We ran vdW-DF2 on Sc5GaN6 (C2/m) (+4.5% [001]/[010] shear strain) and found that its theoretical smallest direct gap is 0.569 eV.